hydroxylated wz-ZnO(0001) slab with a bridging OH surface density of 5.6 nm⁻², reaction O-H* + Ru(EtCp)2 → O-Ru(EtCp)* + EtCpH (Ru(EtCp)2 = bis(ethylcyclopentadienyl)ruthenium) at a full inhibitor layer of butanethiol (bound by BuSH + OH* → C4H9S* + H2O; 5.5 per nm²), less one molecule per cell,, 10 Pa gas pressure, 1.44 nm² cell; transition-state theory on optB88-vdW//r²SCAN+rVV10 (remark: not checked against measurements; from a constrained structure, not a true saddle; the final products' energy is unknown; the polar slab has an unscreened field; with estimated vibrations); log10 of the net turnover frequency in s⁻¹ at 150 °C, neglecting competing reactions: -47.2; log10 of the net turnover frequency in s⁻¹ at 250 °C, neglecting competing reactions: -38.5; log10 of the net turnover frequency in s⁻¹ at 350 °C, neglecting competing reactions: -32.5
a-HfO2 (6.7 OH/nm²), reaction HfCl4 → HfCl3* + Cl* at a full inhibitor layer of benzoic acid (bound by PhCOOH + OH* → C7H5O2* + H2O; 5.0 per nm²), 10 Pa gas pressure, 1.19 nm² cell; transition-state theory on HSE06-D3(BJ)//r²SCAN+rVV10 (remark: not checked against measurements; a higher saddle may lie on the way; one patch of a glass that a learned potential made; the product can fall back, so it assumes a further step that takes 1 s; with estimated vibrations); log10 of the net turnover frequency in s⁻¹ at 150 °C, neglecting competing reactions: -36.7; log10 of the net turnover frequency in s⁻¹ at 250 °C, neglecting competing reactions: -32.3; log10 of the net turnover frequency in s⁻¹ at 350 °C, neglecting competing reactions: -29.2
methyl-terminated amorphous SiO2 with residual OH (2.8 Si-CH3 and 1.4 OH per nm²), a model of SiOCH, reaction OH* + PhPO3H2 → C6H6O3P* + H2O (PhPO3H2 = phenylphosphonic acid), 10 Pa gas pressure, 1.45 nm² cell; transition-state theory on optB88-vdW//r²SCAN+rVV10 (remark: r2SCAN+rVV10 missed its lab check on sticking probabilities; a higher saddle may lie on the way; one patch of a glass that a learned potential made; the slab may have a lower form); log10 of the net turnover frequency in s⁻¹ at 150 °C, neglecting competing reactions: -0.9; log10 of the net turnover frequency in s⁻¹ at 250 °C, neglecting competing reactions: 1.2; log10 of the net turnover frequency in s⁻¹ at 350 °C, neglecting competing reactions: 0.7; log10 of the net turnover frequency in s⁻¹ at 450 °C, neglecting competing reactions: 0.3
Si0.5Ge0.5(100)-(2×1) with the dangling bond of each dimer atom saturated by one Cl, reaction PH2(tBu) → PH(tBu)* + H* (PH2(tBu) = (tert-butyl)phosphine), 10 Pa gas pressure, 1.22 nm² cell; transition-state theory on r²SCAN+rVV10 (remark: this method missed its lab check on sticking probabilities; a lower, reacted state exists; one random arrangement of the alloy; the product can fall back, so it assumes a further step that takes 1 s; with estimated vibrations); log10 of the net turnover frequency in s⁻¹ at 150 °C, neglecting competing reactions: -17.1; log10 of the net turnover frequency in s⁻¹ at 250 °C, neglecting competing reactions: -16.3; log10 of the net turnover frequency in s⁻¹ at 350 °C, neglecting competing reactions: -15.8; log10 of the net turnover frequency in s⁻¹ at 450 °C, neglecting competing reactions: -15.4
bare Ru(0001) surface, reaction Co(CO)3(NO) → Co(CO)3(NO)* (between the inhibitors) at a full inhibitor layer of (dimethylamino)trimethylsilane (bound by SiMe3(NMe2) → SiC5H14N* + ½ H2; 1.9 per nm²), 10 Pa gas pressure, 1.57 nm² cell; transition-state theory on optB88-vdW//r²SCAN+rVV10 (remark: not checked against measurements; from a constrained structure, not a true saddle; the inhibitors move aside, over an unknown barrier; the top may be a constrained point on the way into the layer; with estimated vibrations); log10 of the net turnover frequency in s⁻¹ at 150 °C, neglecting competing reactions: -4.4; log10 of the net turnover frequency in s⁻¹ at 250 °C, neglecting competing reactions: -3.7; log10 of the net turnover frequency in s⁻¹ at 350 °C, neglecting competing reactions: -3.2
pristine TiN(100), reaction Ru(EtCp)(NC4H4) → C11H12NRu* + H* (by C-H scission, on the surface's metal atoms; Ru(EtCp)(NC4H4) = (ethylcyclopentadienyl)(pyrrolyl)ruthenium) at a full inhibitor layer of acetic acid (bound by AcOH → C2H3O2* + ½ H2; 5.6 per nm²), 10 Pa gas pressure, 1.78 nm² cell; transition-state theory on optB88-vdW//r²SCAN+rVV10 (remark: not checked against measurements; from a constrained structure, not a true saddle; its electronic state is in doubt; the final products' energy is unknown; with estimated vibrations); log10 of the net turnover frequency in s⁻¹ at 150 °C, neglecting competing reactions: -44.1; log10 of the net turnover frequency in s⁻¹ at 250 °C, neglecting competing reactions: -35.9; log10 of the net turnover frequency in s⁻¹ at 350 °C, neglecting competing reactions: -30.2
bare W(110), reaction HfCp(NMe2)3 → C11H22HfN3* + H* (by C-H scission; HfCp(NMe2)3 = (cyclopentadienyl)tris(dimethylamido)hafnium) at a full inhibitor layer of butyltrihydroxysilane (bound by Si(nBu)(OH)3 → SiC4H11O3* + ½ H2; 5.4 per nm²), 1.48 nm² cell, gas at 10 Pa; transition-state theory on optB88-vdW//r²SCAN+rVV10 (remark: not checked against measurements; a surface atom is drawn up, over an unknown barrier; from a constrained structure, not a true saddle; its electronic state is in doubt; the final products' energy is unknown; with estimated vibrations); log10 of the net turnover frequency in s⁻¹ at 150 °C, neglecting competing reactions: -113.5; log10 of the net turnover frequency in s⁻¹ at 250 °C, neglecting competing reactions: -93.2; log10 of the net turnover frequency in s⁻¹ at 350 °C, neglecting competing reactions: -79.3
Ge(100)-(2×1):H with one H per dimer atom, reaction Ge-H* + Ru(tmm)(CO)3 → Ge-Ru(CO)3(tmm·H)* (Ru(tmm)(CO)3 = tricarbonyl(trimethylenemethane)ruthenium), 10 Pa gas pressure, 1.28 nm² cell; transition-state theory on r²SCAN+rVV10 (remark: this method missed its lab check on sticking probabilities); log10 of the net turnover frequency in s⁻¹ at 150 °C, neglecting competing reactions: -12.3; log10 of the net turnover frequency in s⁻¹ at 250 °C, neglecting competing reactions: -9.8; log10 of the net turnover frequency in s⁻¹ at 350 °C, neglecting competing reactions: -8.1; log10 of the net turnover frequency in s⁻¹ at 450 °C, neglecting competing reactions: -7.1
(110)-oriented silicon terminated with one hydrogen per topmost surface atom, reaction Si-H* + Ge2H6 → Si-GeH3* + GeH4, 10 Pa gas pressure, 1.25 nm² cell; transition-state theory on rev-vdW-DF2//r²SCAN+rVV10 (remark: this method missed its lab check on sticking probabilities; a lower path may exist; an upper limit; with estimated vibrations); log10 of the net turnover frequency in s⁻¹ at 150 °C, neglecting competing reactions: -23.4; log10 of the net turnover frequency in s⁻¹ at 250 °C, neglecting competing reactions: -18.8; log10 of the net turnover frequency in s⁻¹ at 350 °C, neglecting competing reactions: -15.6; log10 of the net turnover frequency in s⁻¹ at 450 °C, neglecting competing reactions: -13.3
a-Al2O3 with 7.2 F/nm², reaction F* + Hf(MeCp)2Me(OMe) → Me* + Hf(MeCp)2F(OMe) (Hf(MeCp)2Me(OMe) = methoxo(methyl)bis(methylcyclopentadienyl)hafnium), 10 Pa gas pressure, 2.22 nm² cell; transition-state theory on optB88-vdW//r²SCAN+rVV10 (remark: r2SCAN+rVV10 missed its lab check on sticking probabilities; a lower path may exist; an unconfirmed saddle; one patch of a glass that a learned potential made; other bonds change too; the slab has a lower form; with estimated vibrations); log10 of the net turnover frequency in s⁻¹ at 150 °C, neglecting competing reactions: -6.2; log10 of the net turnover frequency in s⁻¹ at 250 °C, neglecting competing reactions: -2.5; log10 of the net turnover frequency in s⁻¹ at 350 °C, neglecting competing reactions: -0.2; log10 of the net turnover frequency in s⁻¹ at 450 °C, neglecting competing reactions: 0.2
bare Cu(111) surface, reaction Ru(C6H6)(chd) → Ru(chd)* + C6H6* (Ru(C6H6)(chd) = (benzene)(1,3-cyclohexadiene)ruthenium), 10 Pa gas pressure, 0.88 nm² cell; transition-state theory on rev-vdW-DF2//r²SCAN+rVV10 (remark: this method missed its lab check on sticking probabilities; a by-product's leaving isn't counted; a structure isn't fully relaxed; crowded by its periodic images; from a constrained structure, not a true saddle; with estimated vibrations); log10 of the net turnover frequency in s⁻¹ at 150 °C, neglecting competing reactions: -13.3; log10 of the net turnover frequency in s⁻¹ at 250 °C, neglecting competing reactions: -10.9; log10 of the net turnover frequency in s⁻¹ at 350 °C, neglecting competing reactions: -9.3; log10 of the net turnover frequency in s⁻¹ at 450 °C, neglecting competing reactions: -9.2
bare Mo(110) surface, reaction MoCl5 → MoCl4* + Cl* at a full inhibitor layer of phenylphosphonic acid (bound by PhPO3H2 → PC6H6O3* + ½ H2; 2.0 per nm²), less one molecule per cell,, 10 Pa gas pressure, 1.54 nm² cell; transition-state theory on optB88-vdW//r²SCAN+rVV10 (remark: not checked against measurements; the product can fall back, so it assumes a further step that takes 1 s; with estimated vibrations); log10 of the net turnover frequency in s⁻¹ at 250 °C, neglecting competing reactions: -0.7; log10 of the net turnover frequency in s⁻¹ at 400 °C, neglecting competing reactions: -0.5; log10 of the net turnover frequency in s⁻¹ at 550 °C, neglecting competing reactions: -0.4
OH-terminated a-MoO3 (4.1 OH/nm²) as a model for molybdenum native oxide, reaction Ru(EtCp)2 → C14H17Ru* + H* (by C-H scission; Ru(EtCp)2 = bis(ethylcyclopentadienyl)ruthenium) at a full inhibitor layer of aniline (bound by aniline + OH* → C6H6N* + H2O; 2.7 per nm²), 10 Pa gas pressure, 1.46 nm² cell; transition-state theory on r²SCAN+rVV10 (remark: not checked against measurements; from a constrained structure, not a true saddle; one patch of a glass that a learned potential made; the product can fall back, so it assumes a further step that takes 1 s; with estimated vibrations); log10 of the net turnover frequency in s⁻¹ at 150 °C, neglecting competing reactions: -6.2; log10 of the net turnover frequency in s⁻¹ at 250 °C, neglecting competing reactions: -7.7; log10 of the net turnover frequency in s⁻¹ at 350 °C, neglecting competing reactions: -8.6
disordered RuO2 layer on Ru(0001), with 3.8 OH per nm² (a model of ruthenium's native oxide), reaction [C4H11O3P]* + Ru(tmm)(CO)3 → [C4H11O3P]Ru(tmm)(CO)2* + CO (Ru(tmm)(CO)3 = tricarbonyl(trimethylenemethane)ruthenium) at a full inhibitor layer of butylphosphonic acid (bound by BuPO3H2 + OH* → PC4H10O3* + H2O; 3.8 per nm²), 1.57 nm² cell, gas at 10 Pa; transition-state theory on r²SCAN+rVV10 (remark: not checked against measurements; one patch of a glass that a learned potential made; with estimated vibrations); log10 of the net turnover frequency in s⁻¹ at 150 °C, neglecting competing reactions: -13.9; log10 of the net turnover frequency in s⁻¹ at 250 °C, neglecting competing reactions: -11.4; log10 of the net turnover frequency in s⁻¹ at 350 °C, neglecting competing reactions: -9.7
amorphous TiO2 surface with an OH density of 4.1 nm⁻² and chemisorbed O-MoO2(acac)* formed when MoO2(acac)2 reacts at O-H* and releases Hacac, reaction MoO2(acac)* + H2 → MoHO2* + Hacac, 10 Pa gas pressure, 1.46 nm² cell; transition-state theory on ωB97M-V//r²SCAN+rVV10 (remark: not checked against measurements; a higher saddle may lie on the way; one patch of a glass that a learned potential made; the precursor's own reaction is doubtful); log10 of the net turnover frequency in s⁻¹ at 150 °C, neglecting competing reactions: -16.7; log10 of the net turnover frequency in s⁻¹ at 250 °C, neglecting competing reactions: -12.9; log10 of the net turnover frequency in s⁻¹ at 350 °C, neglecting competing reactions: -10.3; log10 of the net turnover frequency in s⁻¹ at 450 °C, neglecting competing reactions: -8.5
non-crystalline Si3N4 with 4.3 surface NH2 and 4.3 surface NH per square nanometer, reaction C4H11O3Si* + H2 → Si(nBu)(OH)3 + H* at a full inhibitor layer of butyltrihydroxysilane (bound by Si(nBu)(OH)3 + NH2* → SiC4H11O3* + NH3; 3.4 per nm²), 10 Pa gas pressure, 1.16 nm² cell; transition-state theory on optB88-vdW//r²SCAN+rVV10 (remark: r2SCAN+rVV10 missed its lab check on layers' densities and losses; its edge-sharing tetrahedra may be unusually reactive; one patch of a glass that a learned potential made; the slab has a lower form); log10 of the net turnover frequency in s⁻¹ at 150 °C, neglecting competing reactions: -32.1; log10 of the net turnover frequency in s⁻¹ at 250 °C, neglecting competing reactions: -25.5; log10 of the net turnover frequency in s⁻¹ at 350 °C, neglecting competing reactions: -21.1; log10 of the net turnover frequency in s⁻¹ at 450 °C, neglecting competing reactions: -17.8